Within r2SCAN+rVV10, RbLiTcCl₆ in P3̄1c is found to have a spacing between the uppermost valence band and the next one of like spin of 0.00 eV.
CoUI6 in P-1 was studied in r2SCAN+U+rVV10, where its spacing between the uppermost valence band and the next one of like spin equals 0.00 eV.